Calculations on VScO<sub>4</sub> in #63 with HSE yield an electronic part of the relative permittivity (ε<sub>el</sub>) of 3.81, an optical index n of 1.95, a birefringence Δn of 0.049, a sub-gap reflectivity R of 0.104 and an electronic polarizability of 9.01 Å³ per formula unit.

With r²SCAN, we obtain for NbScO<sub>4</sub> in #88 an electronic part of the relative permittivity (ε<sub>el</sub>) of 5.17, an ε<sub>ionic</sub> of 27.5, an optical index n of 2.27, a birefringence Δn of 0.130, a sub-gap reflectivity R of 0.151 and an electronic polarizability of 9.10 Å³ per formula unit.

With r²SCAN, we obtain for Al<sub>2</sub>Ca<sub>5</sub>P<sub>6</sub> in #55 an electronic part of the relative permittivity (ε<sub>el</sub>) of 8.41, an ε<sub>ionic</sub> of 7.15, an optical index n of 2.90, a birefringence Δn of 0.127, a sub-gap reflectivity R of 0.237 and an electronic polarizability of 48.5 Å³ per formula unit.

With r2SCAN+U and HSE06, we obtain for MnBF<sub>5</sub> in #15 an electronic part of the relative permittivity (ε<sub>el</sub>) of 1.90, an ε<sub>ionic</sub> of 3.08, an optical index n of 1.38, a birefringence Δn of 0.035, a sub-gap reflectivity R of 0.025 and an electronic polarizability of 5.05 Å³ per formula unit.

Calculations on AgSnF5 in C2/c with r²SCAN (remark: has imaginary modes) yield an electronic part of the relative permittivity (ε<sub>el</sub>) of 2.35, an ε<sub>ionic</sub> of 3.76, an optical index n of 1.53, a birefringence Δn of 0.057, a sub-gap reflectivity R of 0.044 and an electronic polarizability of 8.56 Å³ per formula unit.

Calculations on ReOF<sub>4</sub> in #15 with r2SCAN+rVV10 and HSE06 yield an electronic part of the relative permittivity (ε<sub>el</sub>) of 2.40, an ε<sub>ionic</sub> of 1.70, an optical index n of 1.55, a birefringence Δn of 0.052, a sub-gap reflectivity R of 0.046 and an electronic polarizability of 6.22 Å³ per formula unit.

Calculations on Na2CuP in Cmcm with HSE yield an electronic part of the relative permittivity (ε<sub>el</sub>) of 7.44, an optical index n of 2.73, a birefringence Δn of 0.702, a sub-gap reflectivity R of 0.215 and an electronic polarizability of 12.6 Å³ per formula unit.

Calculations on ZrRu<sub>2</sub>Ge in #225 with HSE yield an electronic part of the relative permittivity (ε<sub>el</sub>) of 22.8, an optical index n of 4.77, a birefringence Δn of 0.000, a sub-gap reflectivity R of 0.427 and an electronic polarizability of 12.8 Å³ per formula unit.

Calculations on Cu2CdSiTe2S2 in C2 with r²SCAN yield an electronic part of the relative permittivity (ε<sub>el</sub>) of 8.74, an ε<sub>ionic</sub> of 2.62, an optical index n of 2.96, a birefringence Δn of 0.125, a sub-gap reflectivity R of 0.245 and an electronic polarizability of 32.0 Å³ per formula unit.

With HSE, we obtain for Co3MnTe4 in P-43m an electronic part of the relative permittivity (ε<sub>el</sub>) of 8.33, an optical index n of 2.89, a birefringence Δn of 0.000, a sub-gap reflectivity R of 0.236 and an electronic polarizability of 35.5 Å³ per formula unit.

Calculations on ZrOSe in #198 with HSE yield an electronic part of the relative permittivity (ε<sub>el</sub>) of 7.72, an optical index n of 2.78, a birefringence Δn of 0.000, a sub-gap reflectivity R of 0.222 and an electronic polarizability of 8.24 Å³ per formula unit.

Calculations on InOCl in #59 with r2SCAN and r2SCAN+rVV10 yield an electronic part of the relative permittivity (ε<sub>el</sub>) of 3.45, an ε<sub>ionic</sub> of 3.72, an optical index n of 1.86, a birefringence Δn of 0.130, a sub-gap reflectivity R of 0.090 and an electronic polarizability of 6.23 Å³ per formula unit.

Calculations on SrAg2SnSe3S in P1 with HSE yield an electronic part of the relative permittivity (ε<sub>el</sub>) of 6.75, an optical index n of 2.60, a birefringence Δn of 0.312, a sub-gap reflectivity R of 0.197 and an electronic polarizability of 32.3 Å³ per formula unit.

Calculations on AlSiO<sub>4</sub>H phase Egg with HSE yield an electronic part of the relative permittivity (ε<sub>el</sub>) of 3.01, an optical index n of 1.74, a birefringence Δn of 0.021, a sub-gap reflectivity R of 0.072 and an electronic polarizability of 5.17 Å³ per formula unit. In the lab, AlSiO4H (pianlinite) shows a refractive index of 1.539 (at 589 nm, single value).

With r²SCAN, we obtain for Sn3GeO5 in P21 an electronic part of the relative permittivity (ε<sub>el</sub>) of 5.50, an ε<sub>ionic</sub> of 20.9, an optical index n of 2.34, a birefringence Δn of 0.076, a sub-gap reflectivity R of 0.162 and an electronic polarizability of 21.2 Å³ per formula unit.

With r²SCAN, we obtain for ZrCu<sub>2</sub>Se<sub>3</sub> in #12 an electronic part of the relative permittivity (ε<sub>el</sub>) of 10.4, an ε<sub>ionic</sub> of 5.55, an optical index n of 3.23, a birefringence Δn of 0.508, a sub-gap reflectivity R of 0.278 and an electronic polarizability of 23.1 Å³ per formula unit.

Calculations on SrLi<sub>2</sub>GeS<sub>4</sub> in #121 with HSE yield an electronic part of the relative permittivity (ε<sub>el</sub>) of 4.44, an optical index n of 2.11, a birefringence Δn of 0.009, a sub-gap reflectivity R of 0.127 and an electronic polarizability of 21.5 Å³ per formula unit.

Calculations on ReRbO<sub>3</sub>S in #14 with r²SCAN (remark: has imaginary modes) yield an electronic part of the relative permittivity (ε<sub>el</sub>) of 2.88, an optical index n of 1.70, a birefringence Δn of 0.105, a sub-gap reflectivity R of 0.067, an electronic polarizability of 12.1 Å³ per formula unit and a wavenumber of the highest-lying longitudinal polar phonon of 986 1/cm.

Calculations on perovskite caesium cadmium fluoride with r²SCAN yield an electronic part of the relative permittivity (ε<sub>el</sub>) of 2.51, an ε<sub>ionic</sub> of 5.55, an optical index n of 1.58, a birefringence Δn of 0.000, a sub-gap reflectivity R of 0.051 and an electronic polarizability of 7.17 Å³ per formula unit.

Calculations on SnNiF<sub>6</sub> in #148 with HSE yield an electronic part of the relative permittivity (ε<sub>el</sub>) of 2.23, an optical index n of 1.49, a birefringence Δn of 0.012, a sub-gap reflectivity R of 0.039 and an electronic polarizability of 7.18 Å³ per formula unit.

With r²SCAN, we obtain for PrP3O9·3H2O in P-6 an electronic part of the relative permittivity (ε<sub>el</sub>) of 2.52, an ε<sub>ionic</sub> of 3.63, an optical index n of 1.59, a birefringence Δn of 0.050, a sub-gap reflectivity R of 0.052 and an electronic polarizability of 19.0 Å³ per formula unit.

Calculations on TaTiO<sub>4</sub> in #35 with HSE yield an electronic part of the relative permittivity (ε<sub>el</sub>) of 5.26, an optical index n of 2.29, a birefringence Δn of 0.226, a sub-gap reflectivity R of 0.154 and an electronic polarizability of 9.60 Å³ per formula unit.

With r²SCAN, we obtain for Zn<sub>3</sub>V<sub>2</sub>O<sub>18</sub>P<sub>4</sub> in #42 (remark: has imaginary modes) an electronic part of the relative permittivity (ε<sub>el</sub>) of 3.36, an optical index n of 1.83, a birefringence Δn of 0.252, a sub-gap reflectivity R of 0.087, an electronic polarizability of 36.5 Å³ per formula unit and a wavenumber of the highest-lying longitudinal polar phonon of 1354 1/cm.

With HSE, we obtain for NiS3O9 in Cc an electronic part of the relative permittivity (ε<sub>el</sub>) of 2.54, an optical index n of 1.59, a birefringence Δn of 0.097, a sub-gap reflectivity R of 0.053 and an electronic polarizability of 14.7 Å³ per formula unit.